First-principles data

InGaZnO4 [P2/m, #10], substitutional iridium impurity at the gallium site (Ir_Ga), Ga and Zn ordered in rows, charge +3, spin 1/2, about Cs symmetry, nucleus: In with 6 O at 2.12 to 2.31 Å, 3.71 Å from the atom with the most spin, mean of 2 alike
functional: HSE06
remark: the sign means little, as η is near 1
e²Qq/h of ¹¹⁵In: 169 MHz
quadrupolar asymmetry parameter ηQ: 1

bixbyite In2O3 [Ia-3], vacancy of In, charge 0, spin 1/2, on the In site with 6 O at a mean 2.19 Å, about C2 symmetry, nucleus: In with 6 O at 2.11 to 2.22 Å, 4.83 Å from the atom with the most spin, mean of 2 alike
functional: HSE06
e²Qq/h of ¹¹⁵In: -116 MHz
quadrupolar asymmetry parameter ηQ: 0.57
net spin within the atom's Voronoi cell: 0.000 electrons